DFT results

Y3Rh in Pnma, (100) surface, 7.1 Å film | PBEsol | work function: 3.16 eV
ScHfZr$_{2}$ in Pnma, orthorhombic, (001) facet, 6.4 Å thick layer | v2-sregTM | work function: 3.30 eV